AsPSr$_{2}$Zn [P2$_{1}$/m, No. 11]
functional: r2SCAN+D3(BJ)
formation energy from the elements: -1.08 eV/atom

S$_{6}$SnTi$_{2}$ [P$\bar{3}$m1, No. 164]
functional: r2SCAN+rVV10
formation energy from the elements: -1.24 eV/atom

Bi$_{2}$Hf$_{3}$ [R$\bar{3}$m, No. 166]
functional: PET-OMat-S (machine-learned potential)
formation energy from the elements: -0.09 eV/atom

Ge$_{2}$O$_{7}$SrZr [C2, No. 5]
functional: r2SCAN
formation energy from the elements: -2.66 eV/atom

CaLa2Ir [R-3m]
functional: PBEsol
formation energy from the elements: -0.36 eV/atom

ordered In$_{0.5}$Al$_{0.5}$S [C2/m, No. 12]
functional: HSE06
formation energy from the elements: -0.92 eV/atom

NbNi$_{2}$ [P6/mmm, No. 191]
functional: HSE06
formation energy from the elements: -0.03 eV/atom

ordered Cd$_{0.25}$Mg$_{0.5}$Zn$_{0.25}$Se$_{0.25}$Te$_{0.75}$ [Amm2, No. 38]
functional: LDA
remark: doubtful: it includes the strain energy of another functional's geometry
formation energy from the elements: -0.63 eV/atom

CaCu$_{2}$Ru [R3m, No. 160]
functional: RPA@r2SCAN
formation energy from the elements: 0.24 eV/atom

CdHgZn2Te2Se2 [P2]
functional: r2SCAN+D3(BJ)+SOC
formation energy from the elements: -0.52 eV/atom

Hf$_{2}$MnRu [Fm$\bar{3}$m, No. 225]
functional: PBEsol
formation energy from the elements: -0.43 eV/atom

MoPd [Pmma, No. 51]
functional: PBEsol
formation energy from the elements: -0.05 eV/atom

MoP [P-6m2]
functional: PBEsol
formation energy from the elements: -0.76 eV/atom

ordered CdGe$_{0.5}$Si$_{0.5}$As$_{2}$ [I$\bar{4}$, No. 82]
functional: LDA
formation energy from the elements: -0.08 eV/atom

BiS$_{4}$Sb$_{3}$SeTe [Cm, No. 8]
functional: rVV10
formation energy from the elements: -0.34 eV/atom

C$_{3}$Ge$_{4}$Si$_{3}$Sn$_{2}$ [P1, No. 1]
functional: MACE-MPA-0 (machine-learned potential)
formation energy from the elements: 0.51 eV/atom